Calculated properties

Formula  Symmetry  Method  Result
In2 Mg1 Se2 Te2  C2  DFT (r2SCAN)  average distance between Se and its 3 nearest neighbours 2.619 Å
Se7 Te1 W4  Cm  r²SCAN+rVV10  average distance between Se and its 3 nearest neighbours 2.534 Å; average distance between Te and its 3 nearest neighbours 2.705 Å
SnPt2S2Te3Se  Cm  r²SCAN+D3(BJ)  average distance between Se and its 3 nearest neighbours 2.555 Å; average distance between Te and its 3 nearest neighbours 2.708 Å
S1 Se2 Sn2  Pm  r²SCAN+rVV10  average distance between Se and its 3 nearest neighbours 2.764 Å; average distance between S and its 3 nearest neighbours 2.729 Å
Nb2 Pd1 S4 Se1 Te1  Cm  r²SCAN+D3(BJ)  average distance between Se and its 3 nearest neighbours 2.572 Å; average distance between Te and its 3 nearest neighbours 2.752 Å
Ga4 S2 Se1 Te1  Cm  HSE06+D3  average distance between Se and its 3 nearest neighbours 2.475 Å; average distance between Te and its 3 nearest neighbours 2.613 Å
Hf2 Pt1 S1 Se3 Te2  Cm  r²SCAN+D3(BJ)  average distance between Se and its 3 nearest neighbours 2.630 Å; average distance between S and its 3 nearest neighbours 2.454 Å
Ba2Cu2SSe2  C2/m  DFT (r2SCAN)  average distance between Se and its 3 nearest neighbours 2.545 Å
S5 Se2 Sn3 Ta1 Te1  Pm  r²SCAN+rVV10  average distance between Se and its 3 nearest neighbours 2.688 Å; average distance between Te and its 3 nearest neighbours 2.893 Å
Cs2 K1 La3 Se3 Te3  P1  DFT (r2SCAN)  average distance between Se and its 3 nearest neighbours 3.041 Å
Cs2Au2Zn2Te3Se  Cm  hybrid DFT (HSE06)  average distance between Se and its 3 nearest neighbours 2.484 Å; average distance between Te and its 3 nearest neighbours 2.667 Å
Al1 In1 S3 Se1 Zn1  P1  hybrid DFT (HSE06)  average distance between Se and its 3 nearest neighbours 2.482 Å
Se3 Sn1 Te1 Zn2  Cm  DFT (r2SCAN)  average distance between Se and its 3 nearest neighbours 2.509 Å; average distance between Te and its 3 nearest neighbours 2.677 Å
Se1 Sn3 Te7 Zr1  Pm  rVV10  average distance between Se and its 3 nearest neighbours 2.847 Å; average distance between Te and its 3 nearest neighbours 3.071 Å